DFT results

Na4Mn3PaSe8 (R-3m)
functional: HSE06
calculated band gap: 0.00 eV

MgNiZn11 (C2/m)
functional: r²SCAN
nearest neighbours (Ni–Zn): 2.48 Å
nearest neighbours (Zn–Zn): 2.51 Å
nearest neighbours (Mg–Zn): 3.01 Å

Rb3MnBr5 (I4/mcm)
functional: r²SCAN+U+rVV10 shifted to the HSE06 gap
refractive index at long wavelengths: 1.71
electronic permittivity: 2.93
refractive index at 589 nm: 1.74
birefringence at long wavelengths: 0.009
birefringence at 589 nm: 0.010
Abbe number: 34

Ba2CaPd3Bi4 (P-4m2)
functional: r²SCAN+rVV10
calculated band gap with spin-orbit coupling: 0.00 eV

Mg(ClO4)2 (P21/c)
functional: r²SCAN
energy above hull: 83 meV/atom
cohesive energy: 2.99 eV/atom
density: 2.62 g/cm³
experimental value: density = 2.6 g/cm³ (anhydrous)

NiPt3Ag2 (P-3m1)
functional: r²SCAN
electrons per atom (filled shells, Ni 3d): 8.6
band centre from the Fermi level (filled shells, Ni 3d): -2.48 eV
electrons per atom (filled shells, Pt 5d): 9.1
band centre from the Fermi level (filled shells, Pt 5d): -3.27 eV
electrons per atom (filled shells, Ag 4d): 9.8
band centre from the Fermi level (filled shells, Ag 4d): -4.72 eV

Cs2K2NaReO6 (C2/m)
functional: r²SCAN + spin-orbit coupling
valence spin splitting: 0.00 meV
valence spin splitting coefficient α: 0.00 eV Å
conduction spin splitting: 0.00 meV
conduction spin splitting coefficient α: 0.00 eV Å

KGa3 (I-4m2)
functional: r²SCAN + spin-orbit coupling
valence spin splitting: 1 meV
conduction spin splitting: 28 meV